Calculated properties

## Be2GeS4 (I-4, no. 82)
r²SCAN+rVV10 results
calculated E_g: 2.16 eV

## chalcopyrite BeSiAs2
an optimally tuned hybrid with spin-orbit coupling results
calculated E_g: 1.71 eV

## SnPtSb2 (Immm, no. 71)
HSE results
calculated E_g: 0.00 eV

## Be3TeSe2 (Cc)
DD-RSH-CAM with spin-orbit coupling results
calculated E_g: 3.18 eV

## NdZn4Ge (P-6m2)
r²SCAN results
remark: 4f levels left out
calculated E_g: 0.00 eV

## AgBS2 (I-42d)
HSE results
calculated E_g: 2.97 eV

## VCsSe2 (P-1, no. 2)
HSE results
calculated E_g: 1.78 eV

## HgGe22P6H6 (R-3, no. 148)
HSE results
calculated E_g: 1.97 eV